Computed values

1. clean, distorted cubic TaN(100) surface, surface Ta atom (bonded to 5 N, and to S of the adsorbate; 0.6 Å below the adsorbate-free surface's top heavy atom) beside intact adsorbed EtSH, areal coverage of 0.65 per square nanometer: PBEsol ΔSCF on r²SCAN+rVV10 geometries (remark: its lab check passed, but had no case like this; the thin slab distorts; the surface is metastable, as it has a lower form; the slab is probably too thin, so it may be 0.4 eV off; its calibration, in a metal, may not carry over) core-level Ta 4f7/2 binding energy (from the Fermi level, calibrated to one measured line) 23.72 eV